Calculated properties

| formula | theory | remark | result |
|---|---|---|---|
| crystalline Nb₃MoC₄ gate on a-HfSiO₄, interfacial oxygen 7 nm⁻² | DFT-r2SCAN | a learned potential made the glass; this method failed its lab check | EWF 4.562 eV |
| interface between gold and iridium | DFT-r2SCAN | - | interfacial energy 1.034 J/m²; W_sep 2.357 J/m² |